When an O atom (neighbours Zn at 1.97 Å (which has 4 O), Zn at 2.00 Å (4 O), Zn at 2.03 Å (4 O), Zn at 2.15 Å (4 O); 2.53 Å from the defect) at an O vacancy (charge +2; the missing O was bonded to 4 Zn; nearest metals Zn at 2.2 Å, Zn at 2.4 Å, Zn at 2.5 Å, Zn at 2.8 Å and Zn at 3.5 Å) in amorphous In-Zn oxide (In:Zn = 1:3) is calculated with r²SCAN with a full core hole (remark: such values missed their lab check; a learned potential made the glass), the shift of the onset of the O K-edge absorption (relative to the same atom without the defect) is 0.08 eV and the shift of the centroid of the O K-edge absorption (relative to the same atom without the defect) is -0.03 eV.
We ran LAK with a full core hole on r²SCAN geometries on an O atom (neighbours Ga at 1.88 Å (which has 5 O), Zn at 1.93 Å (4 O), In at 2.13 Å (5 O); 1.88 Å from the defect) at an O vacancy (charge +2; the missing O was bonded to 2 In and 1 Zn; nearest metals Zn at 2.2 Å, In at 2.3 Å, In at 2.9 Å, Ga at 3.0 Å and In at 3.6 Å) in a-InGaZnO (In:Ga:Zn = 10:1:1) (remark: such values missed their lab check; a learned potential made the glass) and found that its shift of the onset of the O K-edge absorption (relative to the same atom without the defect) is 0.04 eV and its shift of the centroid of the O K-edge absorption (relative to the same atom without the defect) is 0.22 eV.
We ran r²SCAN with half a core hole on the O atom (of those within 4 Å) whose 1s level changes most at an O vacancy (charge +2) in a-InGaZnO (In:Ga:Zn = 1:4:1) (remark: such values missed their lab check; a learned potential made the glass; most sites include a lasting rearrangement of the glass) and found that its shift of the onset of the O K-edge absorption (relative to the same atom without the defect, mean over the 4 sites where it's bonded to 2 Ga and 1 Zn) is -0.42 eV, its shift of the onset of the O K-edge absorption (relative to the same atom without the defect, mean over the 11 sites where it's bonded to 3 Ga) is 0.00 eV, its shift of the onset of the O K-edge absorption (relative to the same atom without the defect, mean over the 3 sites where it's bonded to 1 Ga and 2 Zn) is -0.18 eV, its shift of the onset of the O K-edge absorption (relative to the same atom without the defect, mean over the 3 sites where it's bonded to 2 In and 2 Ga) is -0.52 eV, its shift of the onset of the O K-edge absorption (relative to the same atom without the defect, mean over the 5 sites where it's bonded to 1 In and 2 Ga) is -0.29 eV and its shift of the onset of the O K-edge absorption (relative to the same atom without the defect, mean over the 3 sites where it's bonded to 1 In, 1 Ga and 1 Zn) is -0.20 eV.
When a hydroxyl's O at interstitial H (charge +1) in a-InGaZnO (In:Ga:Zn = 1:2:1) is calculated with r²SCAN with a full core hole (remark: such values missed their lab check; a learned potential made the glass; some sites include a lasting rearrangement of the glass), the shift of the onset of the O K-edge absorption (relative to the same atom without the defect, mean over the 3 sites where it's bonded to 2 In and 1 Zn) is 1.95 eV, the shift of the onset of the O K-edge absorption (relative to the same atom without the defect, mean over the 5 sites where it's bonded to 1 In and 1 Ga) is 1.97 eV, the shift of the onset of the O K-edge absorption (relative to the same atom without the defect, mean over the 3 sites where it's bonded to 1 In, 1 Ga and 1 Zn) is 1.85 eV, the shift of the centroid of the O K-edge absorption (relative to the same atom without the defect, mean over 32 sites) is 0.89 eV, the shift of the centroid of the O K-edge absorption (relative to the same atom without the defect, lowest of 32 sites) is 0.42 eV and the shift of the centroid of the O K-edge absorption (relative to the same atom without the defect, highest of 32 sites) is 1.59 eV.
We ran r²SCAN with a full core hole on an O atom (of a hydroxyl; neighbours Ga at 1.93 Å (which has 4 O), In at 2.35 Å (6 O); H at 0.975 Å; 0.97 Å from the defect) at interstitial H (charge +1; as a hydroxyl; nearest metals Ga at 2.4 Å, In at 2.6 Å, In at 2.8 Å, Zn at 2.9 Å and Ga at 3.1 Å) in InGaZnO4 (amorphous, quench rate = 270 K/ps) (remark: such values missed their lab check; a learned potential made the glass) and found that its shift of the onset of the O K-edge absorption (relative to the same atom without the defect) is 2.07 eV and its shift of the centroid of the O K-edge absorption (relative to the same atom without the defect) is 1.16 eV.
When an O atom (neighbours In at 2.07 Å (which has 5 O), In at 2.21 Å (6 O), In at 2.26 Å (6 O), In at 2.51 Å (5 O); 2.67 Å from the defect) at an O vacancy (charge 0; the missing O was bonded to 4 In; nearest metals In at 1.4 Å, In at 2.0 Å, In at 2.4 Å, In at 2.5 Å and Zn at 3.3 Å) in indium zinc oxide (amorphous, 1 In per 1 Zn) is calculated with r²SCAN with a full core hole (remark: such values missed their lab check; a learned potential made the glass), the shift of the onset of the O K-edge absorption (relative to the same atom without the defect) is -0.39 eV and the shift of the centroid of the O K-edge absorption (relative to the same atom without the defect) is -0.02 eV.
We ran LAK with a full core hole on r²SCAN geometries on an O atom (neighbours Ga at 1.93 Å (which has 3 O), Ga at 1.97 Å (4 O), Zn at 2.10 Å (5 O), In at 2.27 Å (5 O); 2.87 Å from the defect) at an O vacancy (charge 0; the missing O was bonded to 2 Ga and 1 Zn; nearest metals Ga at 1.5 Å, Ga at 1.5 Å, Zn at 2.0 Å, Ga at 2.9 Å and Zn at 3.5 Å) in a-InGaZnO (In:Ga:Zn = 1:3:2) (remark: such values missed their lab check; a learned potential made the glass) and found that its shift of the onset of the O K-edge absorption (relative to the same atom without the defect) is -0.45 eV and its shift of the centroid of the O K-edge absorption (relative to the same atom without the defect) is -0.02 eV.
When an O atom (neighbours Ga at 1.80 Å (which has 4 O), Ga at 1.82 Å (3 O); 2.64 Å from the defect) at an O vacancy (charge 0; the missing O was bonded to 1 In and 2 Ga; nearest metals Ga at 1.3 Å, Ga at 1.8 Å, In at 2.4 Å, Ga at 3.3 Å and Ga at 3.6 Å) in indium gallium oxide (amorphous, 1 In per 5 Ga) is calculated with r²SCAN with a full core hole (remark: such values missed their lab check; a learned potential made the glass), the shift of the onset of the O K-edge absorption (relative to the same atom without the defect) is -1.13 eV and the shift of the centroid of the O K-edge absorption (relative to the same atom without the defect) is -0.16 eV.
When an O atom (neighbours Ga at 1.92 Å (which has 4 O), Ga at 2.00 Å (4 O), Zn at 2.06 Å (4 O), Zn at 2.26 Å (4 O); 2.39 Å from the defect) at an O vacancy (charge +2; the missing O was bonded to 1 Ga and 3 Zn; nearest metals Ga at 2.0 Å, Zn at 2.1 Å, Zn at 2.7 Å, Zn at 2.8 Å and Ga at 3.4 Å) in a-InGaZnO (In:Ga:Zn = 1:3:6) is calculated with r²SCAN with a full core hole (remark: such values missed their lab check; a learned potential made the glass), the shift of the onset of the O K-edge absorption (relative to the same atom without the defect) is 0.30 eV and the shift of the centroid of the O K-edge absorption (relative to the same atom without the defect) is -0.28 eV.
We ran LAK with a full core hole on r²SCAN geometries on an O atom (neighbours In at 2.07 Å (which has 5 O), In at 2.13 Å (5 O), In at 2.17 Å (5 O), In at 2.42 Å (6 O); 3.99 Å from the defect) at an O vacancy (charge +2; the missing O was bonded to 2 In and 1 Zn; nearest metals Zn at 1.5 Å, In at 2.1 Å, Zn at 2.7 Å, In at 2.9 Å and Zn at 3.1 Å) in indium zinc oxide (amorphous, 2 In per 1 Zn) (remark: such values missed their lab check; a learned potential made the glass) and found that its shift of the onset of the O K-edge absorption (relative to the same atom without the defect) is -0.47 eV and its shift of the centroid of the O K-edge absorption (relative to the same atom without the defect) is -0.24 eV.
When an O atom (neighbours Zn at 1.97 Å (which has 4 O), Zn at 1.97 Å (5 O), In at 2.16 Å (5 O), In at 2.21 Å (5 O); 3.61 Å from the defect) at an O vacancy (charge +2; the missing O was bonded to 2 In and 2 Zn; nearest metals Zn at 2.1 Å, Zn at 2.3 Å, In at 2.4 Å, In at 2.4 Å and Zn at 2.8 Å) in amorphous In-Zn oxide (In:Zn = 1:2) is calculated with r²SCAN with half a core hole (remark: such values missed their lab check; a learned potential made the glass; includes a lasting rearrangement of the glass), the shift of the onset of the O K-edge absorption (relative to the same atom without the defect) is -0.05 eV and the shift of the centroid of the O K-edge absorption (relative to the same atom without the defect) is 0.15 eV.